Simulation summary

r2SCAN+rVV10 predicts that an isolated slab of 6 cation layers cleaved from bulk Fm-3m fluorite CeO₂ parallel to (111) (1×2 supercell, non-passivated, 2 Gd_Ce and 1 V_O in each 102 Å² cell, dopants placed in the outermost cation layer) (remark: not checked against measurements) has an average effective coordination number of Gd of 5.85, an average Gd–ligand distance in the first coordination shell of 2.295 Å, a mean Gd Bader charge of 2.08 e, a shortest Gd–Gd distance of 4.19 Å, a closest Gd-to-O-vacancy distance of 2.56 Å and an average change in host bond vectors far from the dopant sites of 0.00 Å.